DFT results

crystal  system  method  remark  result
amorphous SiO2 with 4.1 OH per nm²  C atom (in C4H10O2Si; bonded to 2 H, O and C; one of 2 alike) of the adsorbed product of the step O-H* + O-Si(OEt)3* → (O)2Si(OEt)2* + EtOH (earlier: Si(OEt)4 binds at O-H and loses OEt as EtOH), coverage 0.69 per nm²  PBEsol ΔSCF on r²SCAN+rVV10 geometries  its lab check passed, but had no case like this; one small patch, and a learned potential made the glass; the surface is metastable, as it has a lower form; the product may have lower forms  C 1s core-level binding energy (CLBE, from the surface's pre-adsorption vacuum level, aligned to one measured peak) 292.17 eV
adsorbate-free Ru(0001)  C atom (in C11H13Hf; bonded to 3 H and Hf, and to 3 Ru of the surface) of reacted HfCp2Me2 (split into C11H13Hf (on Ru) and CH3 (on Ru)), 0.99 nm⁻² coverage  r²SCAN ΔSCF on r²SCAN+rVV10 geometries  its lab check passed, but had no case like this; other products may be lower  EB(C 1s) (EF = 0, calibrated to one experimental line) 284.91 eV
adsorbate-free Cu(100)  C atom (bonded to H, N and C, and to Cu of the surface; one of 2 alike) of intact adsorbed pyridine, 0.99 nm⁻² coverage  r²SCAN ΔSCF on r²SCAN+rVV10 geometries  its lab check passed, but had no case like this  EB(C 1s) (EF = 0, calibrated to one experimental line) 284.90 eV
Mo(110) slab with a p(2×1) array of O adatoms in threefold-coordinated hollows (½ monolayer)  C atom (bonded to H and 2 C; one of 5 alike) of intact adsorbed aniline, 0.89 nm⁻² coverage  PBEsol ΔSCF on r²SCAN+rVV10 geometries  its lab check passed, but had no case like this  EB(C 1s) (EF = 0, calibrated to one experimental line) 284.42 eV
adsorbate-free W(110)  C atom (bonded to H, N and C, and to W of the surface; one of 2 alike) of intact adsorbed imidazole, 0.88 nm⁻² coverage  RPBE ΔSCF on r²SCAN+rVV10 geometries  its lab check passed, but had no case like this  EB(C 1s) (EF = 0, calibrated to one experimental line) 284.69 eV
a-Al₂O₃ (7.2 OH/nm²)  C atom (in C6H19AlN3; bonded to 3 H and N; C-N 1.45 Å; one of 4 alike) of reacted Al(NMe2)3 (turned into C6H19AlN3 (with H from the slab, on Al and O)), 0.90 nm⁻² coverage  HSE06 ΔSCF on r²SCAN+rVV10 geometries  its lab check passed, but had no case like this; one small patch, and a learned potential made the glass; the surface is metastable, as it has a lower form; other products may be lower  C 1s core-level binding energy (CLBE, from the surface's pre-adsorption vacuum level, aligned to one measured peak) 291.25 eV
bare NiAl(110)  C atom (bonded to N and 2 C; 3.8 Å above the adsorbate-free surface's top heavy atom) of intact adsorbed benzotriazole, coverage 1.08 per nm²  RPBE ΔSCF on r²SCAN+rVV10 geometries  its lab check passed, but had no case like this  EB(C 1s) (EF = 0, calibrated to one experimental line) 286.27 eV
clean Si(100)-p(2×2) with buckled dimers  C atom (in C2F3O2; bonded to 2 O and C, and to Si of the surface) of reacted CF3COOH (split into C2F3O2 (on Si) and H (on Si)), 0.85 nm⁻² coverage  r²SCAN ΔSCF on r²SCAN+rVV10 geometries  other products may be lower  C 1s core-level binding energy (CLBE, from the surface's pre-adsorption vacuum level, aligned to one measured peak) 292.09 eV
uncovered (111) face of CoSi₂ with a terminal silicon–cobalt–silicon trilayer  C atom (bonded to 3 H and C) of intact adsorbed Pt(MeCp)Me3, 0.91 nm⁻² coverage  r²SCAN ΔSCF on r²SCAN+rVV10 geometries  its lab check passed, but had no case like this  EB(C 1s) (EF = 0, calibrated to one experimental line) 285.24 eV
monoclinic HfO₂(1̄11) hydroxylated to 2.3 bridged and 2.3 terminal OH groups/nm²  C atom (bonded to 3 H and C; one of 4 alike) of intact adsorbed Si(OEt)4, 0.76 nm⁻² coverage  HSE06 ΔSCF on r²SCAN+rVV10 geometries  its lab check passed, but had no case like this  C 1s core-level binding energy (CLBE, from the surface's pre-adsorption vacuum level, aligned to one measured peak) 289.75 eV
a-InGaZnO₄ (6.9 OH/nm²)  C atom (in CO2; bonded to 2 O, and to O of the surface) of reacted CO2 (turned into CHO3 (with OH from the slab, on In and Zn)), 0.86 nm⁻² coverage  HSE06 ΔSCF on r²SCAN+rVV10 geometries  its lab check passed, but had no case like this; one small patch, and a learned potential made the glass; the surface is metastable, as it has a lower form; other products may be lower; less sure, as electrons probably drifted into a level that the hole pulls down  C 1s core-level binding energy (CLBE, from the surface's pre-adsorption vacuum level, aligned to one measured peak) 295.28 eV
hydroxylated monoclinic ZrO₂(1̄11) surface (4.5 bridging OH/nm²)  C atom (in C5HF6O2; bonded to O and 2 C; one of 2 alike) of reacted hexafluoroacetylacetone (enol) (split into C5HF6O2 (on Zr) and H (on O)), 0.75 nm⁻² coverage  PBEsol ΔSCF on r²SCAN+rVV10 geometries  its lab check passed, but had no case like this; other products may be lower; less sure, as electrons probably drifted into a level that the hole pulls down  C 1s core-level binding energy (CLBE, from the surface's pre-adsorption vacuum level, aligned to one measured peak) 292.54 eV
bare (110) face of RuAl  C atom (bonded to H, 2 C and Ru; C-C 1.42 to 1.43 Å, C-Ru 2.22 Å; one of 3 alike) of intact adsorbed Ru(EtCp)2, 1.00 nm⁻² coverage  RPBE ΔSCF on r²SCAN+rVV10 geometries  its lab check passed, but had no case like this; partly dissociated, with a bond stretched by over 18%; at best metastable, as a reacted form is lower; a charge-transfer final state, so the main line may lie higher  EB(C 1s) (EF = 0, calibrated to one experimental line) 284.83 eV
Ir(111) with a quarter monolayer of O adsorbed at fcc hollows in a (2×2) pattern  C atom (bonded to 3 H and Si; one of 3 alike) of intact adsorbed SiMe3Cl, 0.98 nm⁻² coverage  r²SCAN ΔSCF on r²SCAN+rVV10 geometries  its lab check passed, but had no case like this; at best metastable, as a reacted form is lower; the hole is probably overscreened in this small cell  EB(C 1s) (EF = 0, calibrated to one experimental line) 284.07 eV
adsorbate-free Co(0001)  C atom (bonded to 3 H and C; one of 2 alike) of intact adsorbed iPrOH, 1.19 nm⁻² coverage  RPBE ΔSCF on r²SCAN+rVV10 geometries  the hole is probably overscreened in this small cell  EB(C 1s) (EF = 0, calibrated to one experimental line) 284.88 eV
TiSi₂(001) (Strukturbericht C54, clean surface)  C atom (bonded to O and W, and to 2 Si and Ti of the surface; one of 2 alike) of intact adsorbed W(CO)6, 0.64 nm⁻² coverage  r²SCAN ΔSCF on r²SCAN+rVV10 geometries  its lab check passed, but had no case like this; the thin slab distorts; the surface is metastable, as it has a lower form; at best metastable, as a reacted form is lower  EB(C 1s) (EF = 0, calibrated to one experimental line) 284.06 eV